Computed values

Calculations on PuCaRbCl₆ (P-31c) with r2SCAN+U yield a ⟨V_Bader⟩(Rb) of 30.0 Å3, a ⟨V_Bader⟩(Ca) of 13.2 Å3, a ⟨V_Bader⟩(Pu) of 20.6 Å3 and a ⟨V_Bader⟩(Cl) of 37.1 Å3.

Calculations on Ca2Zn3Al (Fmmm) with r²SCAN yield a ⟨V_Bader⟩(Ca) of 14.5 Å3, a ⟨V_Bader⟩(Zn) of 25.8 Å3 and a ⟨V_Bader⟩(Al) of 24.3 Å3.